First-principles data

atomic O adsorbed on Mo(110) precovered with 7.1 F per nm², 1.12 nm² cell; rev-vdW-DF2; shortest bond from adsorbate O to surface Mo: 2.02 Å